MgGa2SiN4 (space group I-42m); PBEsol; Debye temperature from elastic constants 699.8 K
In2HfBr5I (space group I4mm); r²SCAN+rVV10; m_e* 1.05 m0